When Ti4MoCu3 (P4/mmm, no. 123) is calculated with r²SCAN, the density of states N(E) averaged over approximately E_F ± 0.4 eV is 0.862 states/eV per atom, the spin polarization ratio near the Fermi energy is 4.74 % and the maximum spin magnetic moment on a single atom is 0.765 μ_B.
When Zr8AlIn3 (Imm2) is calculated with r2SCAN+SOC (remark: doubtful: it includes the strain energy of another functional's geometry), the formation energy from the elements is -0.36 eV/atom.